optB88-vdW gives MoP in P$\bar{6}$m2 (ε$_{biax}$ = -2.4% in the (0001) plane) a DOS within ~0.2 eV of E$_{F}$ of 0.371 states/eV per atom, a ⟨v$_{F}$⟩ of 6.451 10⁵ m/s, a strain energy per atom of 19.27 meV atom⁻¹ and a ⟨σ$_{∥}$⟩ (tension positive) of -9.194 GPa.
PBE predicts that Al$_{5}$GaAs$_{6}$ in Cm (+2% uniaxial deformation along [100], cell otherwise fixed) has a strain energy per atom of 3.507 meV atom⁻¹ and a uniaxial stress σ (positive in tension) of 2.377 GPa.
AM05 gives SnSi9 in I-4 a calculated band gap of 0.55 eV.
PBEsol predicts that In$_{3}$ScBi$_{2}$N$_{6}$ in C2 has a V/N of 13.8 Å3/atom.